Computed values

W3MoO12 in P4, -1% biaxial strain in the (001) plane by GGA-PBE -> volume 14 Å³/atom
Zr5Sn3Se in P63/mcm, hexagonal, biaxial ε_∥ = +1.6%, (0001) plane by GGA-PBEsol -> lattice constant a 8.679 Å, lattice constant c 5.929 Å, density 7.653 g/cm³, mean distance to the nearest neighbour 2.854 Å, shortest distance from Zr to its first shell of neighbours 2.713 Å, longest distance from Zr to its first shell of neighbours 3.186 Å